{"compound": "Ge4S2SeTe", "space_group": "Pm", "system": "neutral Ge vacancy (site 1 of 4), 32-atom cell", "method": "DFT-PBEsol", "remark": "doubtful: the moment doesn't fit the electron count, so bands are partly filled on this k-mesh", "total spin magnetic moment of the cell [μ_B]": 0.666, "largest local spin magnetic moment μ_spin [μ_B]": 0.128}
{"compound": "Ga2AlN3", "space_group": "P6_3mc", "system": "neutral gallium monovacancy (site 2 of 2), 48-site supercell", "method": "DFT (r2SCAN)", "total spin magnetic moment of the cell [μ_B]": 3, "largest local spin magnetic moment μ_spin [μ_B]": 0.559}
{"compound": "scandium orthoaluminate", "space_group": "R32", "system": "magnesium-on-aluminum substitution, x_Mg = 12.5%", "method": "DFT-PBEsol", "total spin magnetic moment of the cell [μ_B]": 0.979, "largest local spin magnetic moment μ_spin [μ_B]": 0.068}
{"compound": "pre-perovskite PbTiO3", "space_group": "I4/m", "system": "Bi substituting for Pb, 1 in 8", "method": "DFT (r2SCAN)", "remark": "doubtful", "total spin magnetic moment of the cell [μ_B]": 0.333, "largest local spin magnetic moment μ_spin [μ_B]": 0.037}
{"compound": "InAlO3", "space_group": "P6_3/mmc", "system": "neutral aluminum monovacancy, 30-site supercell", "method": "DFT-PBE", "total spin magnetic moment of the cell [μ_B]": 3, "largest local spin magnetic moment μ_spin [μ_B]": 0.341}
{"compound": "CsKH2", "space_group": "R-3m", "system": "strontium-on-cesium substitution, 1/7 substitution", "method": "DFT-PBEsol", "remark": "doubtful: the k-mesh, or the interpolation on it, may be too coarse", "total spin magnetic moment of the cell [μ_B]": 0.402, "largest local spin magnetic moment μ_spin [μ_B]": 0.012}
{"compound": "In4P3As", "space_group": "R3m", "system": "neutral In-on-P antisite (site 1 of 3), 32-atom cell", "method": "DFT (r2SCAN)", "remark": "doubtful", "total spin magnetic moment of the cell [μ_B]": 0.222, "largest local spin magnetic moment μ_spin [μ_B]": 0.033}
{"compound": "Ba2ZrTiO6", "space_group": "P4mm", "system": "nitrogen-on-oxygen substitution (next to 1 Ti), 1/24 substitution", "method": "DFT-PBEsol", "total spin magnetic moment of the cell [μ_B]": 1, "largest local spin magnetic moment μ_spin [μ_B]": 0.493}
{"compound": "InGaN2", "space_group": "P-4m2", "system": "neutral indium monovacancy, biaxial ε_∥ = -0.5%, (001) plane in the ordered lattice's basis, cell size 32 atoms", "method": "DFT-PBEsol", "total spin magnetic moment of the cell [μ_B]": 3, "largest local spin magnetic moment μ_spin [μ_B]": 0.457}
{"compound": "Ga8Se5S3", "space_group": "P1", "system": "bromine-on-sulfur substitution (site 2 of 3), 1/6 substitution", "method": "PBE+D3(BJ)", "remark": "doubtful: the moment doesn't fit the electron count, so bands are partly filled on this k-mesh", "total spin magnetic moment of the cell [μ_B]": 0.704, "largest local spin magnetic moment μ_spin [μ_B]": 0.037}
{"compound": "BN", "space_group": "Cmc21", "system": "neutral H interstitial, under +1.6% of biaxial strain in the (11-20) plane, 32-atom cell", "method": "DFT (LDA)", "total spin magnetic moment of the cell [μ_B]": 1, "largest local spin magnetic moment μ_spin [μ_B]": 0.294}
{"compound": "K2TaSbO6", "space_group": "P4/mmm", "system": "nitrogen-on-oxygen substitution (next to 1 Sb and 1 Ta), x_N = 8.33%", "method": "optB88-vdW", "total spin magnetic moment of the cell [μ_B]": 1, "largest local spin magnetic moment μ_spin [μ_B]": 0.463}